Simulation summary

crystal; symmetry; case; theory; volume [Å³ per atom]
Al₂WAs₄; P6₃/mmc, #194; -; r2SCAN+rVV10; 21.3
BiAl3O6; C2/c; -; r2SCAN+rVV10; 11.1
Ca3AlAs3; Pnma; -; r2SCAN; 24.6
Ta₂AgSe₄; P6₃/mmc, #194; spin polarization neglected; r2SCAN+rVV10; 22.3
Ta₂ZnO₅; Cmcm, #63; -; r2SCAN; 12.6
Cr₂Y₂O₇; I4₁/a, #88; -; r2SCAN+U; 11.2
Bi4Te5; C2/m; -; r2SCAN+rVV10; 35.0
Al₂Co₅Te₃; P6₃/mmc, #194; -; r2SCAN+rVV10; 15.7